Calculated properties

According to HSE06 + SOC, Al<sub>0.75</sub>Ga<sub>0.25</sub>As<sub>0.5</sub>Sb<sub>0.5</sub>/Al<sub>0.375</sub>Ga<sub>0.625</sub>As<sub>0.125</sub>Sb<sub>0.875</sub> grown on InP(001) has an E<sub>c</sub>(Al<sub>0.375</sub>Ga<sub>0.625</sub>As<sub>0.125</sub>Sb<sub>0.875</sub>) - E<sub>c</sub>(Al<sub>0.75</sub>Ga<sub>0.25</sub>As<sub>0.5</sub>Sb<sub>0.5</sub>) of -0.0195 eV, an E<sub>v</sub>(Al<sub>0.75</sub>Ga<sub>0.25</sub>As<sub>0.5</sub>Sb<sub>0.5</sub>) - E<sub>v</sub>(Al<sub>0.375</sub>Ga<sub>0.625</sub>As<sub>0.125</sub>Sb<sub>0.875</sub>) of -0.556 eV, a computed band gap of Al<sub>0.75</sub>Ga<sub>0.25</sub>As<sub>0.5</sub>Sb<sub>0.5</sub> of 1.56 eV and a computed band gap of Al<sub>0.375</sub>Ga<sub>0.625</sub>As<sub>0.125</sub>Sb<sub>0.875</sub> of 0.982 eV.
At the HSE06 + SOC level, GaN/AlGaN (87.5% Al) grown on GaN(0001) (remark: this method failed a lab check: barrier for holes) shows an E<sub>v</sub>(GaN) - E<sub>v</sub>(Al<sub>0.875</sub>Ga<sub>0.125</sub>N) of 0.466 eV.
At the r²SCAN+rVV10 level, R-3m RbSmO2(10-14) on Fd-3m La2Zr2O7(110) shows a W<sub>sep</sub> of 1.06 J m⁻², a closest atomic contact across the interface of 2.02 angstrom and an interfacial dipole shift of -0.899 eV.
According to r²SCAN+rVV10, the δ-Ni<sub>2</sub>Si(100)/cubic CuI(110) interface (remark: this method failed a lab check: work of separation) has a W<sub>sep</sub> of 1.26 J m⁻².
At the DFT-r2SCAN level, Ti<sub>4</sub>GaC<sub>3</sub> (space group P6<sub>3</sub>/mmc) shows a mass per unit volume of 5.18 g/cm³, an energy relative to competing phases of -3 meV per atom, a cohesive energy of 6.49 eV atom⁻¹ and a density of states at the Fermi level of 0.22 per eV per atom.
At the r²SCAN+rVV10 with HSE06 band edges level, cubic SiGe(110) grown on orthorhombic Sr<sub>2</sub>Sn(100) shows an E<sub>v</sub>(SiGe) - E<sub>v</sub>(Sr<sub>2</sub>Sn) of 0.0413 eV and an E<sub>c</sub>(SiGe) - E<sub>c</sub>(Sr<sub>2</sub>Sn) of 0.522 eV.
At the DFT-r2SCAN level, Gd on Si(001) shows an interfacial energy of -2.05 J m⁻².
At the r²SCAN+rVV10 level, the fcc Cu(100)/orthorhombic YAlO<sub>3</sub>(100) interface (remark: this method failed a lab check: work of separation) shows a W<sub>sep</sub> of 1.25 J m⁻².
According to r²SCAN with HSE06 band edges, the CoSi<sub>2</sub>–CdS(000-1) interface (remark: this method failed a lab check: a barrier's change between two contacts on one III–V crystal; this method failed a lab check: a barrier's change between two nitrides or other such compounds on Si or Ge) has an electron barrier height of 0.543 eV and a hole barrier height of 1.62 eV.
According to r²SCAN+rVV10, the cubic SrO(100)/monoclinic As<sub>2</sub>Te<sub>3</sub>(201) interface has a W<sub>sep</sub> of 0.324 J m⁻², a closest atomic contact across the interface of 2.80 angstrom and an interfacial dipole shift of -0.808 eV.
According to r²SCAN+rVV10, the rutile IrO<sub>2</sub>(101)/hexagonal Tm(10-10) interface, lattice match 3 has a W<sub>sep</sub> of 6.06 J m⁻², a closest atomic contact across the interface of 2.07 angstrom and a contact potential of 1.81 eV.
According to r²SCAN+rVV10, Pnma LaYO3(100) on Fd-3m CoCr2O4(110) has a W<sub>sep</sub> of 2.62 J m⁻², a closest atomic contact across the interface of 1.91 angstrom and an interfacial dipole shift of -1.81 eV.
At the r²SCAN+rVV10 with HSE06 band edges level, a cubic NiAl(110) contact on monoclinic Ga<sub>2</sub>O<sub>3</sub>(100) (remark: this method failed a lab check: a barrier's change between two metals on one substrate) shows an electron barrier height of 0.0926 eV and a hole barrier height of 4.08 eV.
At the DFT-r2SCAN level, Fe<sub>11</sub>Co<sub>7</sub>Al<sub>2</sub> (space group P4/mmm) shows a heat of formation of -0.22 eV atom⁻¹.
At the r²SCAN+rVV10 level, the cubic Co<sub>2</sub>MnSi(110)/tetragonal ZnF<sub>2</sub>(100) interface shows a closest atomic contact across the interface of 1.86 angstrom and an interfacial dipole shift of -1.44 eV.
At the r²SCAN+rVV10 level, the hexagonal MnSb(10-11)/tetragonal BaTe<sub>3</sub>(100) interface (remark: this method failed a lab check: work of separation) shows a W<sub>sep</sub> of 1.31 J m⁻².
At the r²SCAN with HSE06 band edges level, the Gd–GaP(100) interface (remark: this method failed a lab check: a barrier's change between two contacts on one III–V crystal; this method failed a lab check: a barrier's change between two nitrides or other such compounds on Si or Ge; 4f levels left out) shows an electron barrier height of 0.858 eV and a hole barrier height of 1.38 eV.
According to r²SCAN+rVV10 with HSE06 band edges, a cubic BaNbO<sub>3</sub>(100) contact on orthorhombic SrHfO<sub>3</sub>(010) (remark: this method failed a lab check: a barrier's change between two metals on one substrate) has an electron barrier height of 1.16 eV and a hole barrier height of 4.58 eV.
At the r²SCAN with HSE06 band edges level, the WSi<sub>2</sub>–In<sub>2</sub>AsP(110) interface (remark: this method failed a lab check: a barrier's change between two contacts on one III–V crystal; this method failed a lab check: a barrier's change between two nitrides or other such compounds on Si or Ge) shows an electron barrier height of -0.294 eV and a hole barrier height of 1.05 eV.
According to r²SCAN+rVV10, F-43m ZnTe(110) on Pbam PbZrO3(100), fit 2 has a W<sub>sep</sub> of 0.582 J m⁻², a closest atomic contact across the interface of 1.99 angstrom and an interfacial dipole shift of 0.639 eV.
At the r²SCAN+rVV10 level, the trigonal Ag<sub>2</sub>BaS<sub>2</sub>(10-11)/wurtz-stannite Cu<sub>2</sub>HgSiSe<sub>4</sub>(010) interface shows a W<sub>sep</sub> of 0.432 J m⁻², a closest atomic contact across the interface of 2.28 angstrom and an interfacial dipole shift of -0.498 eV.
At the r²SCAN+rVV10 with HSE06 band edges level, cubic GaAs(110) grown on orthorhombic BaTiO<sub>3</sub>(010) shows an E<sub>v</sub>(GaAs) - E<sub>v</sub>(BaTiO<sub>3</sub>) of 3.46 eV and an E<sub>c</sub>(GaAs) - E<sub>c</sub>(BaTiO<sub>3</sub>) of 1.25 eV.
At the DFT-r2SCAN level, Er on ZnSe(001) shows an interfacial energy of -2.96 J m⁻².
At the r²SCAN+rVV10 level, the orthorhombic HfSi(210)/hexagonal AlN(11-20) interface (remark: this method failed a lab check: work of separation) shows a W<sub>sep</sub> of 2.10 J m⁻².